Computed values

DFT-r2SCAN predicts that an yttrium substitutional on hafnium (Y_Hf) (next to 12 Fe, 3 Hf and 1 Ta) in Hf2ZrTaFe8 [P3m1] (25% Y doping) has a lattice constant a of 4.991 Å, a lattice constant c of 8.138 Å, a mean distance from the doped site to its 16 nearest neighbours of 2.991 Å and a change in volume per atom of 1.674 %.
optB88-vdW gives a neutral H interstitial in SrMg2Rh2 [I4/mmm] (25-atom cell, from the pure elements) (remark: doubtful: it includes the strain energy of another functional's geometry) a formation energy of -0.4 eV.
DFT-r2SCAN predicts that a tin substitutional on niobium (Sn_Nb) in delta′-niobium(III) nitride (site fraction 1/18) has a density of states within about 0.4 eV of the Fermi level of 0.232 states/eV per atom.
DFT-PBEsol predicts that a (010)-oriented surface of Ca2Pd2Bi [C2/c] (d_slab = 5.6 Å) has a surface energy of 0.8 J/m2.
rev-vdW-DF2 predicts that a (110)-oriented surface of LaCN2F [P2_1/m] (d_slab = 12.6 Å) has a calculated smallest direct gap of 3.171 eV.
r²SCAN+SOC predicts that a (11-20)-oriented surface of ScAgGe [P-6m2] (d_slab = 10.8 Å) has a work function of 4.3 eV.
DFT-r2SCAN predicts that a neutral Si vacancy (site 6 of 11) in Ge4Si11C [Pm] (32-atom cell) has a density of states within about 0.4 eV of the Fermi level of 0.129 states/eV per atom.
TASK gives the (010) surface of PbHfO3 [P21/m] (10.3 Å film) an electron affinity of 1.0 eV.
DFT-PBEsol gives a neutral tungsten monovacancy (V_W) in InGaWO6 [P-42_1m] (36-atom supercell) a net spin moment of the cell of 6 μB and a largest spin moment on one atom of 0.875 μB.
DFT-HSE06 gives Cs2SeF4Cl2 [I4/m] a calculated band gap of 4.0 eV.
N12 gives Y3PBi2 [P-3m1] a density of states within about 0.2 eV of the Fermi level of 0.260 states/eV per atom.
DFT (LDA) gives a neutral arsenic monovacancy (V_As) (site 4 of 7) in In4GaAl2As7 [Cm] (42-atom supercell) (remark: doubtful) a net spin moment of the cell of 0.001 μB and a largest spin moment on one atom of 0.000 μB.
DFT-HSE06 gives SrLaAgSe3 [P2_1/m] a formation energy of -1.7 eV/atom.
DFT-HSE06 predicts that the (0001) surface of Ta4Mo3 [R-3m] (6.5 Å film) (remark: doubtful: it includes the strain energy of another functional's geometry) has a surface energy of 3.2 J/m2.
TASK predicts that HgCoC4N4Se4 [I-4] has a largest spin moment on one atom of 2.674 μB.
DFT-PBEsol predicts that a (11-20)-oriented surface of RuCo3Cu [R3m] (d_slab = 5.1 Å) has a magnetic moment of 1.0 μB/atom.
DFT-r2SCAN gives a germanium substitutional on aluminum (Ge_Al) in NbCo4Al [F-43m] (site fraction 1/4) a lattice constant a of 6.688 Å, a mean distance from the doped site to its 16 nearest neighbours of 2.812 Å and a change in volume per atom of -0.028 %.
r²SCAN+SOC predicts that a gallium substitutional on zinc (Ga_Zn) (site 1 of 2) in MgTiRh4Zn2 [P4/mmm] (site fraction 1/8) has a substitution energy of -1.0 eV.
DFT-HSE06 predicts that a (100)-oriented surface of Cd4SnSe5 [I4/mmm] (d_slab = 6.0 Å) (remark: doubtful: it includes the strain energy of another functional's geometry) has a surface energy of 0.6 J/m2.
r²SCAN+D3(BJ)-ATM predicts that Ag substituting for V in D022 VAl3 [I4/mmm] (1 in 9) has a substitution energy of 2.4 eV.
DFT-HSE06 predicts that Ag7Cu3 [P4mm] has a density of states within about 0.2 eV of the Fermi level of 0.241 states/eV per atom.
DFT-PBEsol gives a gallium substitutional on tin (Ga_Sn) in HgSnBi2 [Fm-3m] (site fraction 1/8) a density of states within about 0.4 eV of the Fermi level of 0.610 states/eV per atom.
DFT-HSE06 predicts that a neutral bromine monovacancy (V_Br) (site 2 of 2) in NaSr2InBr6 [R3] (30-atom supercell) has a calculated widest gap near the Fermi level of 2.560 eV, a calculated gap between filled and empty levels of 1.150 eV, a net spin moment of the cell of 1 μB and a largest spin moment on one atom of 0.177 μB.
r²SCAN+rVV10 gives a sulfur substitutional on oxygen (S_O) (next to 2 Fe and 2 Ti) in FeTi2O5 (ferrous dititanate) [P-1] (site fraction 1/20) a net spin moment of the cell of 0.000 μB and a largest spin moment on one atom of 3.557 μB.